Computed values

[r2SCAN+U] LiV2F6 (space group P321): bulk modulus = 78 GPa
[r2SCAN meta-GGA] tetragonal InOsO₄ (space group I4₁md, No. 109): bulk modulus = 213 GPa
[r2SCAN+rVV10] chalcopyrite ZnSnP₂ (space group I-42d, No. 122): bulk modulus = 76 GPa; vs experiment: bulk modulus = 69.4 GPa (chalcopyrite, 298 K)
[r2SCAN meta-GGA] tetragonal NdCoSi (space group I4₁md, No. 109): bulk modulus = 72 GPa